r2SCAN predicts that a SnLa3O2(1 1 0) slab [I4/mmm] (top layer a half layer of La, then LaSnO2) has a work function Φ of 2.0 eV. r2SCAN predicts that the (001) surface of Sc3Zn5 [I4/mmm] (ending in 2 Zn over Sc) has a work function Φ of 4.0 eV. r2SCAN gives the (131) surface of Sc2HfP3 [C2/m] (ending in Sc2HfP3 over Sc2HfP3) a work function Φ of 3.8 eV. r2SCAN predicts that the (0001) surface of LaPdCu [P-6m2] (ending in La over PdCu) has a work function Φ of 2.6 eV. r2SCAN predicts that a Sc5Si3(10-10) slab [P6_3/mcm] (top layer ScSi, then Sc) has a work function Φ of 3.3 eV. r2SCAN gives the (100) surface of Fe9Co7 [Pm-3m] (ending in 4 Fe over FeCo3) a work function Φ of 3.7 eV. r2SCAN gives a L21 GaTiFe2(1 1 1) slab (top layer Ti, then Fe) a work function Φ of 3.5 eV. r2SCAN predicts that a Sn4Mn4Pr3(0 0 1) slab [Immm] (top layer PrSn2, then Pr) has a work function Φ of 4.2 eV.